{"compound": "Ba3EuTa2O9", "space_group": "P-3m1", "method": "r2SCAN", "nearest neighbours (Ta–O) [Å]": 1.92, "nearest neighbours (Eu–O) [Å]": 2.34, "nearest neighbours (Ba–O) [Å]": 2.93}
{"compound": "CaYMgIn", "space_group": "F-43m", "method": "r2SCAN", "nearest neighbours (Ca–In) [Å]": 3.30, "nearest neighbours (Ca–Mg) [Å]": 3.30, "nearest neighbours (Y–Mg) [Å]": 3.30}
{"compound": "Hf2MnRh", "space_group": "P4/mmm", "method": "r2SCAN", "nearest neighbours (Hf–Mn) [Å]": 2.72, "nearest neighbours (Hf–Rh) [Å]": 2.81}
{"compound": "Ba3CrS5", "space_group": "P63/mcm", "method": "r2SCAN", "nearest neighbours (Cr–S) [Å]": 2.47, "nearest neighbours (Ba–S) [Å]": 3.05, "nearest neighbours (S–S) [Å]": 3.05}